GaAlSb2 (space group P3m1) was studied in r2SCAN+rVV10, where its cell volume per atom equals 28.8 Å3/atom.
Within r²SCAN, the (221) surface of ScWB4 (space group Cmmm) is found to have a surface energy of 2.34 J/m2.
Within strained cells' stresses (r2SCAN), α-germanium monotelluride (temperature: 900, bands: hse06, carriers: electrons, doping: 19) is found to have a longitudinal (P-wave) modulus fed into AMSET of 63 GPa.
GaAlN2 (space group R3m) was studied in TASK, where its theoretical band gap Eg equals 3.75 eV.
Within HSE, ZnSb2 (space group P21/c) is found to have a theoretical smallest direct gap of 0.87 eV.
Si(SeO3)2 (space group P21/c) was studied in r²SCAN, where its theoretical band gap Eg equals 4.64 eV.
InGaP2 (space group F-43m) was studied in HSE, where its theoretical smallest direct gap equals 1.48 eV, its theoretical SOC-corrected band gap equals 1.44 eV, its density ρ equals 4.45 g/cm3 and its decomposition energy (negative if stable) equals 40 meV/atom. In experiments on Ga0.5In0.5P (alloy, F-43m), the band gap is 1.98 eV and the band gap is 1.9 eV (298 K, direct, random alloy (disordered Ga/In)).
Within an index that was given by hand, BiAl2S4 (space group P4/nnc) (gap: HSE06, wavelength: 248, period: 100, width: 30, height: 150) (remark: with an index that was given by hand) is found to have a polarization extinction ratio (PER) of the wire grid at 248 nm of 40.9 dB, a transmission of the wire grid at 248 nm of 43 %, a film RI at 248 nm of 2.66 and a film extinction coefficient at 248 nm of 1.43.
Within r²SCAN, Zr2NbB6 (space group P6/mmm) is found to have a density ρ of 6.33 g/cm3, a decomposition energy (negative if stable) of 7 meV/atom, a cohesive energy (E_coh) of 7.04 eV per atom and a N(EF) of 0.22 per eV per atom.
Within r2SCAN+rVV10, KPt2In (space group I-42d) is found to have a density ρ of 10.28 g/cm3, a decomposition energy (negative if stable) of 543 meV/atom, a cohesive energy (E_coh) of 3.82 eV per atom and a N(EF) of 0.31 per eV per atom.
Within r2SCAN+U, the (120) surface of FeInO3 (space group Pnma) is found to have a surface energy of 1.39 J/m2.
TlTaO3 (space group P41212) was studied in r²SCAN, where its formation enthalpy equals -2.48 eV per atom.
WAl2C2O (space group R3m) was studied in r²SCAN, where its density ρ equals 6.96 g/cm3, its decomposition energy (negative if stable) equals 535 meV/atom, its cohesive energy (E_coh) equals 6.07 eV per atom and its N(EF) equals 0.27 per eV per atom.
SnMo2O8 (space group P21/c) was studied in vdW-DF3-opt2, where its total magnetic moment per atom equals 0.00 Bohr magnetons per atom.
Within HSE, tetrafluoromethane (space group I-43m) is found to have a theoretical smallest direct gap of 12.39 eV.
Ni5O8 (space group P2/m) (temperature: 300) was studied in r2SCAN+U, where its four-phonon contribution to the total scattering rate of heat-carrying phonons at 300 K (BTE, r2SCAN+U) equals 3.0 % and its r2SCAN+U BTE phonon MFP at 50% thermal conductivity accumulation at 300 K equals 52.3 nm.